Computed values

Calculations on CrVO4 (chromium orthovanadate) (space group Imma) with r²SCAN+U yield a magnetic moment of 0.00 μB/atom. With r2SCAN meta-GGA, we obtain for Ir1 Ni15 Zn4 (space group P4/mmm) a magnetic moment of 0.41 μB/atom. With r²SCAN+rVV10, we obtain for Np1 S5 Tl5 (space group P-1) a magnetic moment of 0.00 μB/atom. With r2SCAN meta-GGA, we obtain for C3 Cr1 Y3 (space group Cmcm) a magnetic moment of 0.08 μB/atom.